* an O vacancy near the interface of SiO2 on Si(111), 2.2 Å into the amorphous SiO2 from interface 2, at a site bonded to 2 Si: HSE (remark: one site in one model; a metastable level; the carrier is trapped on other atoms nearby; its rebonding leaves an atom further out short of a bond; this method missed its lab check) optical (vertical) transition level ε_opt(+1→+2) above the valence band edge of Si -0.09 eV, Franck-Condon relaxation energy in charge state +2 after the vertical transition from +1 0.25 eV, ΔQ = (Σ mi ΔR_i²)^½ between charge states +2 and +1 2.8 amu^½ Å